First-principles data

monoclinic HfZrSe2Te2 [P2/m], isolated sheet, 2-layer by rVV10 -> cleaving energy 0.4 J/m²
trigonal InGaP2 [P3m1], neutral antisite In on the P sublattice (InP) (next to 3 Ga and 1 In), 36-atom supercell by r2SCAN -> average displacement of first-nearest-neighbor atoms away from the defect site 0.178 Å, max. displacement of host atoms 0.203 Å
trigonal InAlSb2 [P3m1], (11-20) face, 8.9 Å thick by HSE06@PBE -> E_vac − E_VBM 5.2 eV
cubic NiRu3 [Pm-3m] by PET-OMat-S (machine-learned potential) -> K0 269 GPa
tetragonal Fe2Co3Al [P4/mmm] by PBE (remark: without LO-TO splitting) -> maximum zone-center phonon frequency (no LO-TO splitting) 345 1/cm
halite (NaCl) by PBEsol -> K0 26 GPa; vs lab value: bulk modulus 23.8 GPa (adiabatic)
monoclinic SnSi5Ge6 [Cm], neutral vacant Si site (VSi) (site 4 of 5), supercell size: 36 atoms, reference: pure elements by WC (remark: doubtful: it includes the strain energy of another functional's geometry) -> defect formation energy 2.4 eV
orthorhombic AuHg3S2 [Pmma] by LDA -> electronic density of states near the Fermi level (within about 0.4 eV) 0.358 states/eV per atom